When Cr_{S} in gallium(II) sulfide (R-3m) (x_Cr = 7.14%) is calculated with r2SCAN+rVV10, the net spin moment of the cell is 4 μB and the largest spin moment on one atom is 3.927 μB.

When neutral Sb_{In} (site 4 of 4) in CdIn4Sb4Se (Cm) (simulation box of 30 atoms) is calculated with r²SCAN (remark: doubtful), the net spin moment of the cell is 0.221 μB and the largest spin moment on one atom is 0.031 μB.